First-principles data

DFT (r2SCAN) gives Zn5Al (space group No. 38) a Zn 3d orbital occupancy per atom of 10, a zinc 3d band centre (filled states only, Fermi level at zero) of -8.09 eV, an Al 3p orbital occupancy per atom of 3.2 and an aluminum 3p band centre (filled states only, Fermi level at zero) of -4.58 eV.